Simulation summary

compound & symmetry & case & functional & remark & result \\
\hline
La₂YAlO₆ & Cmc2₁, no. 36 & (110)-oriented surface & band alignment in G0W0 (on r2SCAN's bands) & - & IP (G0W0, most stable surface) 5.97 eV; G0W0 electron affinity of the most stable surface -0.56 eV \\
Ba₁₆Cu₇ThHfTe₇O₄₈ & Amm2, no. 38 & - & r2SCAN+U & - & shear modulus 50 GPa; elastic modulus 131 GPa \\
Zr₈Ru₂N₅ & P-3m1, no. 164 & (0001)-oriented surface & r²SCAN & - & vacuum work function 4.23 eV \\
NdNiB & P4/nmm & - & r2SCAN+rVV10 & 4f moments left out; the magnetic order is undecided & net magnetization 0.00 μB/atom \\
Ti2Nb4Hg4Al2C3 & R-3m & - & r2SCAN+rVV10 & - & computed bandgap 0.00 eV \\
SrPt₃O₆ & C2/m, no. 12 & - & r²SCAN & - & calculated density 8.25 g/cc; decomposition energy ΔEd (compound minus competing phases) 216 meV/atom; atomisation energy per atom 4.57 eV/atom \\
GdYAl₂O₆ & Pmn2₁, no. 31 & - & HSE & - & computed bandgap 6.99 eV \\
NaBiNiWO₆ & P2₁, no. 4 & - & HSE & - & formation energy from the elements -1.75 eV/atom \\
La₈AuTa₇O₃₂ & P1, no. 1 & - & r²SCAN & - & calculated density 7.80 g/cc; decomposition energy ΔEd (compound minus competing phases) 40 meV/atom; atomisation energy per atom 7.04 eV/atom \\
MgZnSiO₄ & Imma, no. 74 & Hᵢ & r²SCAN & in a cell of 28 atoms, may include the filling of a band & E_bind (single H interstitial) -3.14 eV \\
Nb6Hg2Zn & I4/mmm & - & r2SCAN+rVV10, for its lowest face & - & surface energy 1.06 J/m^2; workfunction ϕ 4.53 eV \\
La₈Ni₂RuCu & Pm, no. 6 & - & r2SCAN+rVV10 & - & K0 43 GPa \\
Y₂HfS₅ & C2/c, no. 15 & - & HSE & - & computed Eg^dir 2.93 eV; computed fundamental gap including spin–orbit effects 2.66 eV \\
Tl₂MgRh₃O₈ & P6₃/mmc, no. 194 & - & r²SCAN & - & shear modulus 35 GPa; elastic modulus 90 GPa \\
Co3Be2Si & P-3m1 & - & r²SCAN & - & formation energy from the elements -0.43 eV/atom \\
ZnGaAlTeSe₃ & P1, no. 1 & - & HSE & - & computed Eg^dir 2.62 eV; computed fundamental gap including spin–orbit effects 2.49 eV \\
Mg₄V₂O₉ & Ibam, no. 72 & - & a learned potential, on slabs that it relaxed and DFT didn't & - & Wulff-averaged surface energy from slabs optimized by a machine learning interatomic potential without DFT relaxation 0.56 J/m^2; area fraction of the dominant facet family in the Wulff shape (MLIP-relaxed slabs, no DFT relaxation) 73 %; equilibrium morphology flatness from MLFF-optimised slabs without DFT re-optimisation 1.63; Wulff shape elongation (MLIP-relaxed slabs, no DFT relaxation) 1.99; sphericity Ψ of the Wulff construction from slabs optimized with a machine-learned interatomic potential and not with DFT 0.77 \\
Nd₂CdTe₄ & Fd-3m, no. 227 & - & r²SCAN & 4f moments left out & net magnetization 0.00 μB/atom \\
CsTa₁₃GaTe₄ & Pmmm, no. 47 & - & r²SCAN & - & shear modulus 33 GPa; elastic modulus 84 GPa \\
CaN7 & C2/m & - & r²SCAN & - & formation energy from the elements -0.18 eV/atom \\
Ti₂TaO₂N & P3₁21, no. 152 & - & r²SCAN & - & calculated density 8.43 g/cc; decomposition energy ΔEd (compound minus competing phases) 68 meV/atom; atomisation energy per atom 6.93 eV/atom; D(EF) 0.11 per eV per atom \\
TlGaO₂(OH)₂ & Pnma, no. 62 & - & HSE06+D3 & - & computed Eg^dir 2.52 eV; computed fundamental gap including spin–orbit effects 2.51 eV; calculated density 7.45 g/cc; decomposition energy ΔEd (compound minus competing phases) 34 meV/atom \\
Tb₃InSe₆ & Pnnm, no. 58 & - & r²SCAN & 4f moments left out & net magnetization 0.00 μB/atom \\
ordered BeTe₀.₅Se₀.₅ & I-42d, no. 122 & - & HSE & - & valence band complexity factor Nv*K* from HSE06 1.0; hole mass mh along the lowest-mass direction with the HSE06 hybrid functional 0.50 m_e; largest principal hole effective mass (HSE06) 0.58 m_e; HSE06 minimum direct VB1–VB2 splitting near the VBM 0.04 eV; assured HSE06 complexity factor for holes 1.0; assured HSE06 hole DOS effective mass 0.54 m_e \\